When HfO6Zr3 (Cmm2, orthorhombic) is calculated with r²SCAN, the bulk modulus is 251 GPa.
When GaSbZr4 (P-6m2, hexagonal) is calculated with r²SCAN, the bulk modulus is 115 GPa.
When Al2Be2MnNiO8 (P21/m, monoclinic) is calculated with r2SCAN+U, the bulk modulus is 216 GPa.
We ran r2SCAN+rVV10 on In3Ru2 (I4/mmm, tetragonal) and found that its bulk modulus is 140 GPa.
We ran r²SCAN on CrN2Re3 (Amm2, orthorhombic) and found that its bulk modulus is 304 GPa.
We ran r²SCAN on Ga5As3Te3 (P31m) and found that its bulk modulus is 47 GPa.
We ran r²SCAN on Mg3O4Zn (I4/mmm, tetragonal) and found that its bulk modulus is 173 GPa.
We ran r²SCAN on MnSiTi (P-62m, hexagonal) and found that its bulk modulus is 124 GPa.
When C8ScTaZr6 (Fm-3m, cubic) is calculated with r²SCAN, the bulk modulus is 233 GPa.
When Cs11La13N2S20Se3 (Pm, monoclinic) is calculated with r²SCAN, the bulk modulus is 39 GPa.
We ran r²SCAN on C8Ti7W (P4332, cubic) and found that its bulk modulus is 281 GPa.
We ran r2SCAN+rVV10 on Zn2P2S6 (zinc phosphorus trisulfide) (P-1, triclinic) and found that its bulk modulus is 22 GPa.
When S2Se7 (C2, monoclinic) is calculated with r2SCAN+rVV10, the bulk modulus is 20 GPa.
We ran r²SCAN on Ho2O7Si2 (P21/c, monoclinic) and found that its bulk modulus is 125 GPa.
When Cd2V2O7 (cadmium pyrovanadate) (Fd-3m, cubic) is calculated with r2SCAN+U, the bulk modulus is 196 GPa.
When Hf29MnN40 (C2/m, monoclinic) is calculated with r²SCAN, the bulk modulus is 204 GPa.
We ran r²SCAN on Ge12Pd3Zr25 (P-31m, trigonal) and found that its bulk modulus is 128 GPa.
When CuIn2NaTe5Zn (P212121, orthorhombic) is calculated with r²SCAN, the bulk modulus is 32 GPa.
When FeTi3TaO10 (C2/m) is calculated with r2SCAN+U, the bulk modulus is 186 GPa.
We ran LDA on SSeTa4 (P4/nmm, tetragonal) and found that its bulk modulus is 105 GPa.
We ran r²SCAN on N32ScZr23 (Pm, monoclinic) and found that its bulk modulus is 201 GPa.
We ran r2SCAN+rVV10 on Na3Ba4AgTe4F4 (P-42m) and found that its bulk modulus is 39 GPa.
When AlAs4Ga6Te4 (F-43m, cubic) is calculated with r2SCAN+rVV10, the bulk modulus is 49 GPa.
When N2NaSb (Pna21, orthorhombic) is calculated with r2SCAN+rVV10, the bulk modulus is 74 GPa.
When NbGaSi (Fdd2) is calculated with r2SCAN+rVV10, the bulk modulus is 162 GPa.
When As2O6Pb (P-31m, trigonal) is calculated with r²SCAN, the bulk modulus is 130 GPa.
When Be4S5SeZn2 (Cm, monoclinic) is calculated with r2SCAN+rVV10, the bulk modulus is 90 GPa.
We ran r2SCAN+U on Co8(IO3F)(SO4)7 (Cm) and found that its bulk modulus is 77 GPa.
When Ca2Ga9NaZn2 (Immm, orthorhombic) is calculated with r²SCAN, the bulk modulus is 56 GPa.
When ErPdSb (P63mc) is calculated with r²SCAN, the bulk modulus is 95 GPa.
We ran r²SCAN on MgMn6Ge6 (Cmmm) and found that its bulk modulus is 72 GPa.
We ran r²SCAN on MgRu2Si2Zn (P-4m2, tetragonal) and found that its bulk modulus is 172 GPa.